compound & space group & case & method & remark & isotropic ⁶⁹Ga hyperfine coupling a [MHz] & axial ⁶⁹Ga hyperfine coupling b (A∥ = a + 2b) [MHz] \\
\hline
gallium nitride GaN & - & nearest-neighbor Mg$_{Ga}$–Be$_{Ga}$ pair, charge -1, spin 1/2, about C1 symmetry, nucleus: Ga with 4 N at 1.93 to 1.97 Å, 1.97 Å from the atom with the most spin & hybrid DFT (HSE06) & the isotropic part lacks core polarization & -97.0 & 2.17 \\
β-Ga2O3 & C2/m & Fe on Ga's site next to S on O's site, charge +2, spin 5/2, on the O site with 3 Ga at a mean 1.91 Å and the Ga site with 6 O at a mean 2.00 Å, about C1 symmetry, nucleus: Ga with 4 O at 1.84 to 1.86 Å, 3.37 Å from the atom with the most spin & PBEsol on HSE06 geometries & the isotropic part lacks core polarization & 12.0 & 1.00 \\